Mo2N on GaN(10-10) was studied in r2SCAN, where its interfacial energy σ equals 2.02 J m-2.

I4/mcm W5Si3(101) on P42/mnm NiF2(101) was studied in r²SCAN+rVV10 with HSE06 band edges (remark: this method failed a lab check: a barrier's change between two metals on one substrate), where its n-type SBH equals 2.50 eV and its p-type SBH equals 3.49 eV.

Within r²SCAN+rVV10 with dielectric-dependent hybrid r²SCAN band edges, zinc selenide (110)/zinc tin phosphide (110) (remark: not checked against measurements) is found to have a valence band offset of ZnSe with respect to ZnSnP₂ of -0.76 eV and a conduction band offset of ZnSe with respect to ZnSnP₂ of 0.21 eV.

Within r²SCAN+rVV10 with HSE06 band edges, the Nb₄AlC₃(0001)/InGaP₂(112) [zincblende (110)] interface (remark: this method failed a lab check: a barrier's change between two metals on one substrate) is found to have an n-type SBH of 0.65 eV and a p-type SBH of 1.13 eV.

Within r2SCAN, (101)-oriented NiGe contact on (111)-oriented germanium, with sulfur substituted for germanium at the interface (2D concentration of 1.79×10¹⁴ atoms per cm²) (remark: an idealized interface; this method failed its lab check) is found to have a site energy w.r.t. the main interface site (substituting for Ge, 1st NiGe atomic layer) of 0.00 eV and an E_rel (Ge site, NiGe interior, main interface site = 0) of 1.42 eV.

Within r²SCAN+rVV10 with HSE06 band edges, hexagonal boron nitride (0001)/monoclinic gallium oxide (100) is found to have a valence band offset of BN with respect to Ga₂O₃ of 1.41 eV and a conduction band offset of BN with respect to Ga₂O₃ of 2.76 eV.

Within r²SCAN+rVV10, R-3 ZnTiO3(10-14) on Pnma YCrO3(100) is found to have an interface separation energy of 2.20 J m-2, a minimum atom–atom distance between film and substrate of 1.93 angstrom and an interfacial dipole of 0.58 eV.

Within r²SCAN+rVV10 with HSE06 band edges, scandium trialuminide (111) in contact with K-ended cubic perovskite-type potassium magnesium fluoride (001) (remark: the interface didn't stay intact) is found to have an n-type SBH of 3.33 eV.

Pa-3 ZnSe2(100) on I4/mcm KN3(001) was studied in r²SCAN+rVV10 with HSE06 band edges, where its valence band offset of ZnSe₂ with respect to KN₃ equals 2.23 eV and its conduction band offset of ZnSe₂ with respect to KN₃ equals -1.64 eV.

Within r²SCAN+rVV10, V₃B₄(001)/YPt₂(110) is found to have an interface separation energy of 3.87 J m-2, a minimum atom–atom distance between film and substrate of 2.24 angstrom and a Φ(V₃B₄) − Φ(YPt₂) of -0.38 eV.

Te₃SeO₈(001)/AlInAs₂(100) [zincblende (110)] was studied in r²SCAN+rVV10, where its interface separation energy equals 0.54 J m-2, its minimum atom–atom distance between film and substrate equals 1.78 angstrom and its interfacial dipole equals -0.50 eV.

Cu₃Au(110)/hafnium trisulfide (001) was studied in r²SCAN+rVV10 (remark: this method failed a lab check: work of separation), where its interface separation energy equals 1.56 J m-2.

monolayer Sb2Te3 on Sn(100) was studied in r²SCAN+rVV10 with HSE06 band edges (remark: this method failed a lab check: a barrier's change between two contacts, against spectra), where its n-type SBH equals -0.111 eV and its p-type SBH equals 0.845 eV.

the Hf₂Au–β-Ga₂O₃(001) interface was studied in r2SCAN, where its interfacial energy σ equals -3.81 J m-2.

Ta₂AlC(0001)/magnesium oxide (100) was studied in r²SCAN+rVV10, where its minimum atom–atom distance between film and substrate equals 2.49 angstrom and its interfacial dipole equals 2.59 eV.

Within HSE06 with spin–orbit coupling, the AlₓGa₁₋ₓN (x = 0.0625)/In₀.₁₂₅Al₀.₅Ga₀.₃₇₅N interface, (0001) orientation, at the in-plane lattice constant of GaN (remark: this method failed a lab check: barrier for holes) is found to have a valence band offset of Al₀.₀₆₂₅Ga₀.₉₃₇₅N with respect to In₀.₁₂₅Al₀.₅Ga₀.₃₇₅N of 0.070 eV.

WTeS on MoSe2 was studied in r²SCAN+rVV10, where its E_bind equals 17.60 meV/Å^2, its interlayer distance equals 3.433 angstrom and its interfacial dipole equals 0.044 eV.

substitutional As on the Ge site at the GeO₂/Ge(111) interface (2D concentration of 1.79×10¹⁴ atoms per cm²) was studied in r2SCAN (remark: a nearly equal site gives another shift; includes band bending; an idealized interface; this method failed its lab check), where its electron potential energy step due to the dopant, GeO₂ side minus Ge side equals -0.65 eV.

VNi2 on diamond(110) was studied in r2SCAN, where its interfacial energy σ equals 2.98 J m-2.

the Si₁₋ₓGeₓ (x = 0.25)/Si₁₋ₓGeₓ (x = 0.5625) interface, (001) orientation, at the in-plane lattice constant of Si₀.₇₅Ge₀.₂₅ was studied in HSE06 with spin–orbit coupling, where its conduction band offset of Si₀.₄₃₇₅Ge₀.₅₆₂₅ with respect to Si₀.₇₅Ge₀.₂₅ equals 0.153 eV, its valence band offset of Si₀.₇₅Ge₀.₂₅ with respect to Si₀.₄₃₇₅Ge₀.₅₆₂₅ equals -0.320 eV, its calculated band gap Eg of Si₀.₇₅Ge₀.₂₅ equals 1.020 eV and its calculated band gap Eg of Si₀.₄₃₇₅Ge₀.₅₆₂₅ equals 0.854 eV.

Within r2SCAN, a MnV/a-HfO₂ stack (remark: a learned potential made the glass) is found to have a vacuum WF of the gate electrode with the dielectric removed of 3.886 eV and an unrelaxed work of adhesion of 3.399 J m-2.

PtCoO₂(011̄2)/gallium arsenide (110) was studied in r²SCAN+rVV10 (remark: this method failed a lab check: work of separation), where its interface separation energy equals 1.02 J m-2.

BaHfN₂(001)/strontium chloride (111) was studied in r²SCAN+rVV10 with HSE06 band edges, where its valence band offset of BaHfN₂ with respect to SrCl₂ equals 4.80 eV and its conduction band offset of BaHfN₂ with respect to SrCl₂ equals 0.29 eV.

Within r²SCAN+rVV10, P-6m2 ZrTe(10-10) on F-43m ZrCoBi(100) is found to have a minimum atom–atom distance between film and substrate of 2.49 angstrom and an interfacial dipole of 1.08 eV.